Simulation summary

an isolated pair of neutral Kr and Ru atoms, lowest electronic state found, head-on collision, by centre-of-mass energy | scalar-relativistic MP2 (remark: not checked against measurements) | distance of closest approach r_0 at E = 3000 eV: 0.4636 Å
isolated neutral Be–S diatomic system, head-on impact, CM-frame energies, lowest electronic state obtained | scalar-relativistic MP2 (remark: not checked against measurements) | distance of closest approach r_0 at E = 1000 eV: 0.2572 Å | distance of closest approach r_0 at E = 3000 eV: 0.1374 Å
Mo–Mo pair (neutral atoms, isolated), head-on impact, CM-frame energies, lowest electronic state obtained | scalar-relativistic CCSD(T) (remark: not checked against measurements) | distance of closest approach r_0 at E = 1000 eV: 0.671 Å | distance of closest approach r_0 at E = 3000 eV: 0.4757 Å
isolated neutral F–As diatomic system, head-on impact, CM-frame energies, lowest electronic state obtained | scalar-relativistic MP2 (remark: not checked against measurements) | distance of closest approach r_0 at E = 1 eV: 1.330 Å | distance of closest approach r_0 at E = 3 eV: 1.284 Å | distance of closest approach r_0 at E = 10 eV: 1.180 Å | distance of closest approach r_0 at E = 30 eV: 1.034 Å | distance of closest approach r_0 at E = 100 eV: 0.836 Å | distance of closest approach r_0 at E = 300 eV: 0.627 Å